* Sn3As2S6 (P-3): HSE06 calculated Eg 0.8 eV
* Rb3LaAc2S6 (C2/m): r2SCAN+rVV10 dNN(La–S) 2.92 Å, dNN(Ac–S) 2.99 Å, dNN(Rb–S) 3.36 Å
* Sc3MgCo8 (R3m): r2SCAN with spin–orbit coupling magnetocrystalline anisotropy constant 0.097 MJ/m³, MCA energy 0.012 meV per magnetic atom, anisotropy field 0.34 T, hardness parameter κ 0.49, theoretical maximum energy product 102 kJ/m³, spin magnetization μ₀M 0.72 T
* Cs5PtSb2 (R-3m): r2SCAN+rVV10 ΔEf -0.5 eV/atom
* C18H30CdN4O6S2 (P-1): r2SCAN+rVV10 ΔEf -0.3 eV/atom
* CsPuP2S7 (P21/c): r2SCAN+rVV10 ΔEf -1.0 eV/atom
* Ba2PH (P21/c): r2SCAN with spin–orbit coupling valence-band spin-splitting energy 0.00 meV, α (VB spin splitting) 0.00 eV Å, conduction-band spin splitting Δc 0.00 meV, conduction band spin splitting parameter αc 0.00 eV Å
* TaPdTe5 (Cmcm): r2SCAN+rVV10 B0 35 GPa